AgPt5As [P4/mmm, #123]; r2SCAN; volume 16.2 A^3/atom